Calculations on a palladium-for-aluminum substitution in α-Al$_2$O$_3$ in R-3c (lowest formation energy configuration for each q) with r2SCAN (remark: the supercell may bias an open shell's anisotropy; not checked against measurements) yield a dE_f/dε_∥ ((001) biaxial strain, tension positive, charge state -1, E$_F$ = E$_{VBM}$) of -368 meV/% and a formation energy change per unit tensile strain under [100] uniaxial stress, q = -1, E$_F$ at the valence band maximum of -130 meV/%.

With r2SCAN, we obtain for interstitial Ir in α-quartz SiO2 in P3221 (in its lowest form at each charge) (remark: the supercell may bias an open shell's anisotropy; not checked against measurements) a rate of change of formation energy with (001) in-plane biaxial tensile strain at charge 0 of -95 meV/%, a lowest slope of formation energy vs. tensile strain among defect orientations, uniaxial stress along [100], charge 0 of -53 meV/% and a highest slope of formation energy vs. tensile strain among defect orientations, uniaxial stress along [100], charge 0 of -30 meV/%.

Calculations on Al on Si's site in β-Si3N4 in P63/m (in its lowest form at each charge) with DD-r2SCAN (remark: the supercell may bias an open shell's anisotropy; not checked against measurements) yield a rate of change of formation energy with (001) in-plane biaxial tensile strain at charge 0 of -176 meV/%, a lowest slope of formation energy vs. tensile strain among defect orientations, uniaxial stress along [100], charge 0 of -67 meV/% and a highest slope of formation energy vs. tensile strain among defect orientations, uniaxial stress along [100], charge 0 of -27 meV/%.

Calculations on a vacant oxygen site in cubic MgO in Fm-3m (lowest formation energy configuration for each q) with DD-r2SCAN (remark: the supercell may bias an open shell's anisotropy; not checked against measurements) yield a dE_f/dε_∥ ((001) biaxial strain, tension positive, charge state +1, E$_F$ = E$_{VBM}$) of -38 meV/% and a formation energy change per unit tensile strain under [110] uniaxial stress, q = +1, E$_F$ at the valence band maximum of -18 meV/%.

Calculations on a defect pair of fluorine in an interstitial position and hydrogen in an interstitial position in monoclinic HfO$_2$ (lowest formation energy configuration for each q) with HSE06 (remark: the supercell may bias an open shell's anisotropy; not checked against measurements) yield a dE_f/dε_∥ ((001) biaxial strain, tension positive, charge state +1, E$_F$ = E$_{VBM}$) of -51 meV/% and a formation energy change per unit tensile strain under [100] uniaxial stress, q = +1, E$_F$ at the valence band maximum of 37 meV/%.

With r2SCAN, we obtain for a lithium-for-zinc substitution in wurtzite ZnO (lowest formation energy configuration for each q) (remark: unreliable, as a carrier is only weakly bound; not checked against measurements) a rate of change of formation energy with (001) in-plane biaxial tensile strain at charge 0 of 49 meV/%, a lowest slope of formation energy vs. tensile strain among defect orientations, uniaxial stress along [100], charge 0 of 13 meV/% and a highest slope of formation energy vs. tensile strain among defect orientations, uniaxial stress along [100], charge 0 of 13 meV/%.

With r2SCAN, we obtain for a defect pair of a chlorine-for-oxygen substitution and a lithium-for-gallium substitution in β-Ga$_2$O$_3$ in C2/m (lowest formation energy configuration for each q) (remark: the supercell may bias an open shell's anisotropy; not checked against measurements) a rate of change of formation energy with (001) in-plane biaxial tensile strain at charge 0 of -162 meV/% and a strain derivative of the defect formation energy under uniaxial tension along [100], charge state 0 of -46 meV/%.

With HSE06, we obtain for a defect pair of a vacant oxygen site and hydrogen in an interstitial position in zircon-type HfSiO$_4$ (lowest formation energy configuration for each q) (remark: the supercell may bias an open shell's anisotropy; not checked against measurements) a dE_f/dε_∥ ((001) biaxial strain, tension positive, charge state -2, E$_F$ = E$_{VBM}$) of 30 meV/%, a dE_f/dε for uniaxial stress ∥ [100] (ε > 0 in tension, q = -2, E$_F$ = E$_{VBM}$, min. over orientations) of -23 meV/% and a max ∂E$_{form}$/∂ε for [100] uniaxial stress, tension positive, maximum taken over orientations, charge state q = -2, ε$_F$ = VBM of 52 meV/%.

With r2SCAN, we obtain for a vanadium-for-titanium substitution in anatase TiO$_2$ in I4$_1$/amd (lowest formation energy configuration for each q) (remark: the supercell may bias an open shell's anisotropy; not checked against measurements) a dE_f/dε_∥ ((001) biaxial strain, tension positive, charge state -1, E$_F$ = E$_{VBM}$) of -89 meV/%, a dE_f/dε for uniaxial stress ∥ [100] (ε > 0 in tension, q = -1, E$_F$ = E$_{VBM}$, min. over orientations) of -59 meV/% and a max ∂E$_{form}$/∂ε for [100] uniaxial stress, tension positive, maximum taken over orientations, charge state q = -1, ε$_F$ = VBM of -13 meV/%.

Calculations on a rhodium-for-hafnium substitution in monoclinic HfZrO$_4$ in Pc (ordered alloy, ground-state structure in each charge state) with HSE06 (remark: the supercell may bias an open shell's anisotropy; not checked against measurements) yield a rate of change of formation energy with (001) in-plane biaxial tensile strain at charge 0 of 6 meV/% and a strain derivative of the defect formation energy under uniaxial tension along [100], charge state 0 of -28 meV/%.

With HSE06, we obtain for a cobalt-for-germanium substitution in argutite (GeO$_2$) (lowest formation energy configuration for each q) (remark: the supercell may bias an open shell's anisotropy; not checked against measurements) a rate of change of formation energy with (001) in-plane biaxial tensile strain at charge 0 of 61 meV/% and a strain derivative of the defect formation energy under uniaxial tension along [100], charge state 0 of 17 meV/%.

With DD-r2SCAN, we obtain for an oxygen-for-fluorine substitution in cubic CaF$_2$ (lowest formation energy configuration for each q) (remark: the supercell may bias an open shell's anisotropy; not checked against measurements) a min. slope of formation energy vs. (001) biaxial tensile strain across orientational variants of the defect, charge 0 of -63 meV/%, a biaxial strain coefficient of the defect formation energy ((001) plane, tensile positive), highest value over all orientations, charge state 0 of 1 meV/%, a lowest slope of formation energy vs. tensile strain among defect orientations, uniaxial stress along [110], charge 0 of -18 meV/% and a highest slope of formation energy vs. tensile strain among defect orientations, uniaxial stress along [110], charge 0 of 0 meV/%.

With DD-r2SCAN, we obtain for a nitrogen-for-oxygen substitution in monoclinic InGaZnO$_4$ in P2/m (cation-ordered supercell, global-minimum configuration found per charge state) (remark: the supercell may bias an open shell's anisotropy; not checked against measurements) a rate of change of formation energy with (001) in-plane biaxial tensile strain at charge 0 of 5 meV/% and a strain derivative of the defect formation energy under uniaxial tension along [100], charge state 0 of 6 meV/%.

With r2SCAN, we obtain for an iron-for-indium substitution in cubic In$_2$O$_3$ (lowest formation energy configuration for each q) (remark: the supercell may bias an open shell's anisotropy; not checked against measurements) a min. slope of formation energy vs. (001) biaxial tensile strain across orientational variants of the defect, q = +1, E$_F$ = VBM of 77 meV/%, a maximum dE_f/dε over defect orientations for biaxial tensile strain in the (001) plane, q = +1, E$_F$ at the VBM of 89 meV/%, a dE_f/dε for uniaxial stress ∥ [110] (ε > 0 in tension, q = +1, E$_F$ = E$_{VBM}$, min. over orientations) of -19 meV/% and a max ∂E$_{form}$/∂ε for [110] uniaxial stress, tension positive, maximum taken over orientations, charge state q = +1, ε$_F$ = VBM of 75 meV/%.

Calculations on a magnesium-for-tin substitution in rutile SnO$_2$ (lowest formation energy configuration for each q) with HSE06 (remark: the supercell may bias an open shell's anisotropy; not checked against measurements) yield a rate of change of formation energy with (001) in-plane biaxial tensile strain at charge 0 of -68 meV/% and a strain derivative of the defect formation energy under uniaxial tension along [100], charge state 0 of -14 meV/%.

Calculations on a defect pair of a carbon-for-oxygen substitution and a vacant oxygen site in monoclinic ZrO$_2$ (lowest formation energy configuration for each q) with HSE06 (remark: the supercell may bias an open shell's anisotropy; not checked against measurements) yield a dE_f/dε_∥ ((001) biaxial strain, tension positive, charge state -1, E$_F$ = E$_{VBM}$) of -97 meV/% and a formation energy change per unit tensile strain under [100] uniaxial stress, q = -1, E$_F$ at the valence band maximum of -66 meV/%.